Nickel at the boron position (Ni_B) in cubic BN (charge +1, spin 1, about Cs symmetry, nucleus: B with 4 N at 1.53 to 1.57 Å, 2.61 Å from the atom with the most spin, mean of 2 alike) was studied in HSE06 (remark: in a test radical the isotropic part was over 25% off the all-electron value), where its ¹¹B Fermi contact term A_iso equals -2.16 MHz and its ¹¹B anisotropic hyperfine constant b (A∥ = a + 2b) equals 1.41 MHz.